DFT results

According to GGA-PBEsol, a slab cut parallel to the (110) plane of TiTaMn (thickness ~11 Å, Fe replacing the outermost Mn atoms) has a mean distance to the nearest neighbour of 2.479 Å, a height between the outermost atoms of 8.457 Å and a distance from a replaced site to the nearest atom of the rest of the film of 2.429 Å.
At the r²SCAN level, Hf2GaN(10-10) (P6_3/mmc, hexagonal) (8.3 Å thin film) shows a mean distance to the nearest neighbour of 2.337 Å, a distance between the film's outermost nuclei of 7.102 Å and a shortest distance between two atoms of 2.177 Å.